[r2SCAN] Ti10ON in No. 2, +1% uniaxial strain along [001]: longest distance from Ti to its first shell of neighbours = 2.093 Å, mean transverse strain = -0.300 %
[rVV10] C3H9ClSi in No. 11, +2% biaxial strain in the (100) plane (remark: doubtful): hole mass (harmonic mean over directions) = 2.041 m_e
[vdW-DF-C09] BaLa2CdS5 in I4/mcm: calculated band gap = 1.04 eV
[r2SCAN+rVV10] In2Ga2N2AsSb in C2: density of states within about 0.2 eV of the Fermi level = 0.058 states/eV per atom